Crystal & Symmetry & System & Theory & Remark & Result & experiment \\
\hline
Al & Fm-3m & - & LDA & - & DOS within ~0.2 eV of E_F 0.407 states/eV per atom; average Fermi velocity 14.32 10⁵ m/s; modulus of rigidity (Hill average) 31.99 GPa; Young's modulus E in the Hill approximation 85.14 GPa; Poisson's ratio (Voigt–Reuss–Hill average) 0.331; longitudinal wave speed c_L in a polycrystal 6.639 km/s & shear modulus 27.2 GPa (A1 (fcc), polycrystal), Young's modulus 71 GPa (in tension), Poisson's ratio 0.34 (bulk), longitudinal speed of sound 6.26 km/s (293 K, isotropic solid) \\
NaZrPO5 & C2/c & +3.6% biaxial strain parallel to (001), zero out-of-plane strain & DD-r2SCANH & - & calculated electronic band gap 7.4 eV & - \\
Ge7C & P-43m & - & r2SCAN & - & cell length a 5.409 Å; calculated density 5.462 g/cm3; average nearest-neighbor distance 2.232 Å; shortest Ge–neighbor distance in the first coordination shell 2.116 Å; longest Ge bond length in the first coordination shell 2.427 Å & - \\
V2S5 & Pmmn & - & MVS & - & optical transition energy (median) 2.883 eV & - \\
Y2Co2O5 & P42/m & - & optB88-vdW & doubtful: it includes the strain energy of another functional's geometry & ΔH_f -2.7 eV/atom & - \\
HgIn4Sb4Te & R3m & same cell size and shape as HgIn4As4Te & HSE06 & - & calculated electronic band gap 1.1 eV & - \\
Cs3VO4 & Imm2 & same cell size and shape as Cs3TaO4 & r2SCAN & - & calculated electronic band gap 3.8 eV & - \\
ZrTa3Pt2Ge4 & P-1 & - & PBEsol & - & volume 17 Å^3/atom & - \\
MgSnHfO4 & Imma & - & MACE-MPA-0 (machine-learned potential) & - & lowest ω_opt(Γ) (< 0 if imaginary) -158.1 cm^-1 & - \\
CoPtRh3Al3 & P4mm & - & WC & doubtful & DOS within ~0.2 eV of E_F 0.723 states/eV per atom & - \\
CoIr3Ge2 & P-6m2 & under an applied pressure of 2 GPa & v2-sregTM & - & calculated electronic band gap 0.0 eV & - \\
Pt3Si & Pm-3m & - & HSE06 & - & calculated electronic band gap 0.0 eV & - \\
MnPd2 & Pnma & - & PBEsol & - & DOS within ~0.4 eV of E_F 0.556 states/eV per atom; maximum local spin moment 3.767 μ_B & ordered moment 4 μB (orthorhombic, powder, for Mn, sample with 32 at% Mn, neutron diffraction) \\
γ''-NbNi3 & I4/mmm & -0.75% biaxial strain in the (001) plane & vdW-DF-cx & - & calculated electronic band gap 0.0 eV & - \\
In2Si2O7 & Fd-3m & (001)-plane biaxial strain: +1% & r2SCAN & - & calculated electronic band gap 2.5 eV & - \\
Li3MoO3H3 & R3 & - & vdW-DF & doubtful & orientationally averaged effective hole mass (harmonic average) 4.044 m_e & - \\